## SiBr* dissociation to Br* and Si* on the Mo(110) surface
optB88-vdW//rev-vdW-DF2 results
remark: the same calculation in rev-vdW-DF2 missed its lab check; the saddle is mainly another motion than the bond's breaking
activation barrier relative to the adsorbed reactant: 0.25 eV